Calculated properties

gas-phase reaction PH2Me → PH + CH4 | ωB97M-V//PBE0-D3(BJ) (remark: not checked against measurements; the program warned about an electronic state; the products need a change of spin) | one-step enthalpy of the transition state relative to the reactants at 298 K: 258.0 kJ/mol | Gibbs free energy of activation at 298 K and 1 bar (one step): 253 kJ/mol | Gibbs free energy of activation at 500 K and 1 bar (one step): 250 kJ/mol | Gibbs free energy of activation at 700 K and 1 bar (one step): 247 kJ/mol